Simulation summary

1. β-cobalt, (111)-oriented surface, film thickness 8.0 Å: r2SCAN γ_surf 2.41 J/m2; vs measured: Co (Fm-3m): mean surface energy 2.282 J/m² (high temperature, near melting point)
2. In4Bi3SbO8 (R-3m): LDA calculated bandgap 0.00 eV
3. intermetallic Mg3Ga (Pm-3m), (111)-oriented surface, film thickness 12.5 Å: r²SCAN+SOC WF 3.81 eV
4. lead telluride (PbTe3) (P4/nmm): HSE06 DOS near E_F (about ±0.4 eV) 0.412 states/eV per atom
5. beryllium zinc sulfide (BeZnS2), thin (010)-oriented layer, t_film ≈ 12 Å, surface ∥ parent {10-10}_hex, Se replacing the outermost S: HSEsol calculated bandgap 3.62 eV
6. tetragonal Fe2B (I4/mcm), As substituting for Fe, 1 in 16: PBEsol DOS near E_F (about ±0.4 eV) 0.858 states/eV per atom, spin polarization around the Fermi energy -9.92 %, M_tot per cell 22.82 Bohr magnetons, largest local spin magnetic moment μ_spin 1.797 Bohr magnetons
7. intermetallic CaSn2 (R-3m), (11-20)-oriented surface, film thickness 4.4 Å: LDA (remark: doubtful: it includes the strain energy of another functional's geometry) γ_surf 0.79 J/m2
8. ordered Mg0.5Cd0.5Se (Cm), (010)-oriented surface, film thickness 4.3 Å: HISS+SOC ionization potential 6.97 eV
9. In7AlPAs7 (Pmm2), point defect V_In^0 (site 4 of 7), 32-atom supercell, referenced to the pure elements: PET-OMat-S (machine-learned potential) E_f 3.24 eV
10. V3Mo (Cmcm): r²SCAN+SOC cell volume per atom 13.8 Å^3/atom
11. intermetallic MgYPt2 (Fm-3m), (110)-oriented surface, film thickness 9.4 Å: LDA DOS near E_F (about ±0.2 eV) 0.462 states/eV per atom
12. ZrTeS4 (P2/m): r²SCAN+rVV10 cell volume per atom 23.9 Å^3/atom
13. yttrium iron iridium phosphide (Y2FeIr4P3) (C222), point defect Co_Ir (site 2 of 3), substitution level 1/12: vdW-DF-cx DOS near E_F (about ±0.4 eV) 0.445 states/eV per atom, spin polarization around the Fermi energy 5.20 %, M_tot per cell 7.59 Bohr magnetons, largest local spin magnetic moment μ_spin 2.302 Bohr magnetons
14. Cu2InAlS4 (I-42m), (100) surface, 8.1 Å film: HSE06 calculated minimum direct band gap 1.602 eV
15. intermetallic Ni2InSn2 (Pmmn): MACE-MPA-0 (machine-learned potential) cell volume per atom 18.7 Å^3/atom
16. Pb4S3Se (Cmmm), Bi substituting for Pb (next to 5 S and 1 Se), 1 in 16: PBEsol ΔE_sub 0.76 eV